Calculated properties

CrMgRbBr6 (space group P312)
functional: r2SCAN+rVV10
magnetic moment per atom: 0.33 μB per atom

TaTi2O6 (space group P-31m), (11-20) surface, 5.0 Å film
functional: HSE06
magnetic moment per atom: 0.11 μB per atom

RhY3O7 (space group C222_1)
functional: r2SCAN
magnetic moment per atom: 0.18 μB per atom

Pt6CoFe (space group Fm-3m)
functional: GAM
magnetic moment per atom: 1.03 μB per atom

Ni6PdCo5(0 1 0) surface (space group Cmmm), d_slab = 10.4 Å
functional: r2SCAN
magnetic moment per atom: 1.21 μB per atom

Zr2Mn2CGe2(1 0 0) surface (space group I4/mmm), d_slab = 9.5 Å
functional: HSE03
magnetic moment per atom: 1.05 μB per atom

MoFe4 (space group I4/m)
functional: r2SCAN+rVV10
remark: doubtful
magnetic moment per atom: 1.79 μB per atom

CoMg4(0 0 1) surface (space group C2/c), d_slab = 7.8 Å
functional: LDA
magnetic moment per atom: 0.12 μB per atom

CrW5B8 (space group C2)
functional: BEEF-vdW
magnetic moment per atom: 0.05 μB per atom

AlFeMn (space group I4mm)
functional: HSE12
magnetic moment per atom: 1.99 μB per atom

Fe2Co (space group P-6m2), (11-20) surface, 6.1 Å film
functional: r2SCAN
remark: doubtful
magnetic moment per atom: 2.58 μB per atom

VTlF2 (space group R-3m)
functional: r2SCAN
magnetic moment per atom: 0.75 μB per atom